First-principles data

| Formula | Space group | Method | Electron band mass [m₀] |
|---|---|---|---|
| Cs2Tl2MgBr6 | C2/m | r2SCAN+rVV10 | 0.71 |